## wurtzite CdS in P63mc
WC results
electron effective mass: 0.12 m_e
expt.: electron mass 0.2 m_e (0 K)